Computed values

- regular Ga-O bond near the interface of amorphous SiO2 on β-Ga2O3(-201), 0.0 Å into the β-Ga2O3 from interface 1, total charge 0, reaction: Ga-O + H2 → Ga-H + H-O: HSE06 + transition-state theory with a kT/h prefactor (remark: one path at one site in one model; the bonds that change differ from those named; not checked against measurements) log10 of the backward rate constant in s⁻¹, including ZPE correction, at 125 °C 0.7, log10 of the backward rate constant in s⁻¹, including ZPE correction, at 400 °C 5.9
- polar orthorhombic (Pca21) Hf0.5Zr0.5O2 with Ca on 3.12% of the cation sites and compensating vacancies on 1.56% of the O sites, (001) film at +3% biaxial strain, one quasi-random Zr16Hf15CaO63 cell, uniform polarization reversal with the polar and spacer layers swapping roles: DFT (LDA) (remark: not checked against measurements) ΔE_sw (switching barrier) 11.7 meV per formula unit, reaction energy of polarization switching, E_final − E_initial, without dopant rearrangement 8.2 meV per formula unit, spontaneous polarisation along c, taken as half the switched charge 43.0 μC cm⁻²
- the gas-phase reaction GeMe2(NH2)2 → GeMe2(NH2) + NH2: a collision-limit estimate on ωB97M-V//PBE0-D3(BJ) (remark: not checked against measurements) common logarithm of an upper bound on the high-pressure-limit rate constant in s⁻¹ at 200 °C -21.4, common logarithm of an upper bound on the high-pressure-limit rate constant in s⁻¹ at 300 °C -14.4, common logarithm of an upper bound on the high-pressure-limit rate constant in s⁻¹ at 400 °C -9.5
- gas-phase dissociative electron attachment e⁻ + Hf(tBu)Cl3 → HfCl3⁻ + tBu: ωB97M-V//ωB97X-D3(BJ) (remark: not checked against measurements) 0 K thermochemical threshold energy 1.65 eV